With r2SCAN+rVV10, we obtain for MoBiSbSe<sub>5</sub> (P3) a formation enthalpy of -0.5 eV/atom.
With DFT (r2SCAN), we obtain for wurtzite BeO a net magnetization of 0.0 Bohr magnetons per atom.
With PET-MAD, harmonic, on a structure that the potential relaxed and DFT didn't, we obtain for Ni<sub>3</sub>Ti<sub>2</sub>As<sub>4</sub> (P2<sub>1</sub>/m) a frequency of the softest zone-centre optic mode with a machine-learning interatomic potential (negative when imaginary) of 75 cm⁻¹, a MLIP highest zone-center phonon frequency without the non-analytical correction of 314 cm⁻¹, a lowest phonon frequency at cell-doubling wavevectors from a machine-learning potential (negative if imaginary) of 44 cm⁻¹, an imaginary soft-mode frequency from an ML potential (most negative value, 0 if none) of 0 cm⁻¹, a highest phonon frequency from a machine-learned interatomic potential of 326 cm⁻¹ and a ⟨ω<sub>ph</sub>⟩ (ML potential) of 186 cm⁻¹.
With DFT (r2SCAN), we obtain for Cd3Ti5N4 (P63/mmc) (plane: (0 0 1), along: 1 0 0) an ideal shear strength on the (001) plane along the a axis of 3.8 GPa and a shear strain γ at the maximum of the stress–strain curve of 6 %.
Calculations on Fe<sub>5</sub>LaP<sub>3</sub> (Cmcm) with DFT (PBEsol) yield a shear modulus of 87 GPa and an elastic modulus (E) of 226 GPa.
Calculations on Cs3RbCdCr3Br12 (R-3) with r2SCAN+rVV10 yield a crystallographic density D<sub>x</sub> of 4.69 g cm⁻³, an energy above the convex hull of competing phases of 19 meV/atom and an E<sub>coh</sub> of 3.13 eV/atom.
With DFT (r2SCAN), we obtain for VTlO<sub>3</sub> (Pm-3m) a formation enthalpy of -1.8 eV/atom.
With DFT (r2SCAN), we obtain for Be<sub>4</sub>SiP<sub>4</sub> (P6<sub>3</sub>mc) a net magnetization of 0.0 Bohr magnetons per atom.